First-principles data

Ba/Zr co-doped CaTiO<sub>3</sub> perovskite (1 Ba replacing Ca and 1 Zr replacing Ti per 8 f.u.), 1 SQS cell, stress = 0 | DFT-LDA (remark: not checked against measurements; the perovskite cell's tilts and polarity may come from its cation order) | ΔE vs. 0.875 CaTiO<sub>3</sub> (perovskite) + 0.125 BaZrO<sub>3</sub> (perovskite): 145.2 meV per formula unit